Task: estimate the r2SCAN+rVV10 result for a shorted MIM structure with TaC(001) plates and a (001)-oriented Pca2_1 Hf0.5Zr0.5O2 insulator (8 cation planes thick, ordered alloy, rock-salt TaC strained to fit the film, abrupt single-domain model, polarization counted from cubic fluorite, at the interface that the polarization points toward) (remark: not checked against measurements; the electrode is strained by up to 5.3%).
Answer: Zr(film)–C(electrode) contacts per unit interface area 3.8 per nm², shortest Zr(film)–C(electrode) distance 2.45 Å, average length of interfacial contacts between Zr atoms of the film and C atoms of the electrode 2.50 Å, Zr(film)–Ta(electrode) contacts per unit interface area 15.1 per nm², shortest Zr(film)–Ta(electrode) distance 3.18 Å and average length of interfacial contacts between Zr atoms of the film and Ta atoms of the electrode 3.49 Å